## CuMgAs in P63mc, no. 186
HSE06 results
lowest optical phonon frequency at Γ (imaginary shown as negative): 37.59 cm⁻¹